DFT results

## WF6 on bare low-quartz SiO2(0001) with siloxane bridges, non-dissociative adsorption, θ = 0.70 nm⁻²
r²SCAN+rVV10 results
deformation energy of the surface: 0.00 eV
deformation energy of the adsorbate: 0.00 eV
interaction energy of the deformed adsorbate and surface: -0.29 eV
nonlocal dispersion term of the adsorption energy: -0.20 eV

## adsorbed SiH2Cl2 on Si(111):Cl with every surface Si site bearing one Cl, non-dissociative adsorption, θ = 0.87 nm⁻²
r²SCAN+rVV10 results
deformation energy of the surface: 0.00 eV
deformation energy of the adsorbate: 0.00 eV
interaction energy of the deformed adsorbate and surface: -0.25 eV
nonlocal dispersion term of the adsorption energy: -0.18 eV
zero-point energy change on adsorption: 0.01 eV
highest harmonic wavenumber of the adsorbate: 2278 cm-1

## GaMe3 adsorbed on hydroxylated monoclinic HfO2(-111), with 2.3 terminal OH and 2.3 bridging OH per nm², non-dissociative adsorption, θ = 0.76 nm⁻²
r²SCAN+rVV10 results
deformation energy of the surface: 0.27 eV
deformation energy of the adsorbate: 0.40 eV
interaction energy of the deformed adsorbate and surface: -2.01 eV
nonlocal dispersion term of the adsorption energy: -0.41 eV

## CF2 adsorbed on fluorinated β-Ga2O3(010) with 2.9 terminal and 8.7 bridging F per nm², non-dissociative adsorption, θ = 0.73 nm⁻²
r²SCAN+rVV10 results
remark: the surface is metastable, as it has a lower form; a bond of the surface opens
deformation energy of the surface: 1.99 eV
deformation energy of the adsorbate: 0.06 eV
interaction energy of the deformed adsorbate and surface: -3.93 eV
nonlocal dispersion term of the adsorption energy: -0.18 eV
zero-point energy change on adsorption: 0.12 eV
highest harmonic wavenumber of the adsorbate: 1211 cm-1

## clean p(2×2) Ge(100) with tilted (buckled) surface dimers and adsorbed Si2H6, non-dissociative adsorption, θ = 0.78 nm⁻²
r²SCAN+rVV10 results
remark: at best metastable, as a reacted form is lower in r2SCAN+rVV10
deformation energy of the surface: 0.03 eV
deformation energy of the adsorbate: 0.05 eV
interaction energy of the deformed adsorbate and surface: -0.63 eV
nonlocal dispersion term of the adsorption energy: -0.28 eV

## AlCl3 adsorbed on bare amorphous Al2O3, coverage 0.90 per nm², intact
r²SCAN+rVV10 results
remark: partly dissociated, with a bond stretched by over 18%; one small patch, and a learned potential made the glass; a bond of the surface opens
deformation energy of the surface: 2.69 eV
deformation energy of the adsorbate: 2.95 eV
interaction energy of the deformed adsorbate and surface: -9.18 eV
nonlocal dispersion term of the adsorption energy: -0.28 eV
zero-point energy change on adsorption: 0.05 eV
highest harmonic wavenumber of the adsorbate: 671 cm-1

## C2H4 on an a-InGaZnO4 surface with an OH density of 6.9 nm⁻², non-dissociative adsorption, θ = 0.86 nm⁻²
r²SCAN+rVV10 results
remark: one small patch, and a learned potential made the glass; the surface is metastable, as it has a lower form; a bond of the surface opens
deformation energy of the surface: 2.60 eV
deformation energy of the adsorbate: 2.66 eV
interaction energy of the deformed adsorbate and surface: -6.06 eV
nonlocal dispersion term of the adsorption energy: -0.26 eV
zero-point energy change on adsorption: 0.14 eV
highest harmonic wavenumber of the adsorbate: 3084 cm-1

## OH(ads) on clean Ir(111), non-dissociative adsorption, θ = 0.98 nm⁻²
r²SCAN+rVV10 results
deformation energy of the surface: 0.14 eV
deformation energy of the adsorbate: 0.00 eV
interaction energy of the deformed adsorbate and surface: -2.85 eV
nonlocal dispersion term of the adsorption energy: -0.15 eV
zero-point energy change on adsorption: 0.14 eV
highest harmonic wavenumber of the adsorbate: 3664 cm-1

## SiMe3Cl adsorbed on bare Si0.5Ge0.5(100), with buckled dimers (p(2×2)), non-dissociative adsorption, θ = 0.82 nm⁻²
r²SCAN+rVV10 results
remark: one random arrangement of the alloy; at best metastable, as a reacted form is lower in r2SCAN+rVV10
deformation energy of the surface: 0.12 eV
deformation energy of the adsorbate: 0.08 eV
interaction energy of the deformed adsorbate and surface: -0.88 eV
nonlocal dispersion term of the adsorption energy: -0.34 eV

## atomic O adsorbed on hydroxylated hexagonal La2O3(0001), with 10.0 OH per nm², coverage of 0.83 nm⁻²
r²SCAN+rVV10 results
remark: one of several forms of this termination; the surface is metastable, as it has a lower form; a bond of the surface opens
deformation energy of the surface: 5.63 eV
interaction energy of the deformed adsorbate and surface: -7.23 eV
nonlocal dispersion term of the adsorption energy: -0.12 eV
zero-point energy change on adsorption: 0.07 eV
highest harmonic wavenumber of the adsorbate: 478 cm-1

## BMe3 adsorbed on β-Si3N4(0001) with 6.0 NH2 and 6.0 NH per nm², non-dissociative adsorption, θ = 0.67 nm⁻²
r²SCAN+rVV10 results
deformation energy of the surface: 0.42 eV
deformation energy of the adsorbate: 0.95 eV
interaction energy of the deformed adsorbate and surface: -2.23 eV
nonlocal dispersion term of the adsorption energy: -0.33 eV

## (benzene)(1,3-cyclohexadiene)ruthenium adsorbed on bare TiN(100), non-dissociative adsorption, θ = 0.86 nm⁻²
r²SCAN+rVV10 results
remark: partly dissociated, with a bond stretched by over 18%
deformation energy of the surface: 0.63 eV
deformation energy of the adsorbate: 3.43 eV
interaction energy of the deformed adsorbate and surface: -5.15 eV
nonlocal dispersion term of the adsorption energy: -1.03 eV

## O3 adsorbate on a clean TiO2(101) substrate (anatase phase), non-dissociative adsorption, θ = 0.86 nm⁻²
r²SCAN+rVV10 results
deformation energy of the surface: 0.06 eV
deformation energy of the adsorbate: 0.04 eV
interaction energy of the deformed adsorbate and surface: -0.70 eV
nonlocal dispersion term of the adsorption energy: -0.17 eV
zero-point energy change on adsorption: 0.04 eV
highest harmonic wavenumber of the adsorbate: 1300 cm-1